Formula  Method  Result
tetragonal AgGaS₂(110)/cubic CaF₂(110)  r2SCAN+rVV10  ideal work of separation 0.549 J/m2; shortest distance across the interface 1.87 Å; dipole potential step across the interface 2.44 eV
P-3m1 MgBr2(0001) on P63mc ZnO(0001)A  r2SCAN+rVV10 with HSE06 band edges  valence band offset ΔEv (positive if lower in ZnO) 0.579 eV; conduction band offset ΔEc (positive if lower in ZnO) 3.52 eV